Computed values

[DFT-PBEsol] CoIn6 (P4/mmm), uniaxial [100] strain of +1%: density of states within about 0.2 eV of the Fermi level = 0.621 states/eV per atom, energy relative to the unstrained cell = 0.652 meV/atom, uniaxial stress, positive in tension = 0.747 GPa
[HISS] GdPdSn (P-62m): density of states within about 0.2 eV of the Fermi level = 0.271 states/eV per atom, spin polarisation near the Fermi level = -3.57 %, largest spin moment on one atom = 7.138 μB
[DFT (LDA)] Li8Pb (I4/mmm): density of states within about 0.2 eV of the Fermi level = 0.389 states/eV per atom
[vdW-DF2] AlSb (P63/mmc): density of states within about 0.2 eV of the Fermi level = 0.529 states/eV per atom, mean Fermi velocity = 7.258 10⁵ m/s